Computed values

The reaction O-H* + SiH2(NEt2)2 → O-SiH2(NEt2)* + HNEt2 (first ligand exchange) on amorphous SiO2 with 4.1 OH per nm² (1.45 nm² cell) was studied in RPBE//r2SCAN+rVV10 (remark: r2SCAN+rVV10 missed its lab check on barriers; a higher saddle may lie on the way; one patch of a glass that a learned potential made), where its activation barrier (from the adsorbed state) equals 0.30 eV, its transition-state energy (relative to the separated reactants) equals 0.51 eV and its overall barrier (largest rise from any state to a later one, desorption included) equals 0.51 eV. The etch step H2O2(g) → OH (on the site's neighbour Si) + OH (on the site's own Si), with the surface's Si-Si parted (the first reaction of H2O2 near the Si-O back bond of (*O)2(*SiH)SiH; O inserted in two of its back bonds) on H-terminated Si(100)-(2×1) (one H per dimer atom) (simulation cell of 1.18 nm²) was studied in RPBE//r2SCAN+rVV10 (remark: r2SCAN+rVV10 missed its lab check on barriers; another bond may react more easily), where its activation barrier (from the adsorbed state) equals 0.41 eV, its transition-state energy (relative to the separated reactants) equals 0.58 eV, its reverse barrier equals 5.67 eV and its overall barrier (largest rise from any state to a later one) equals 0.58 eV.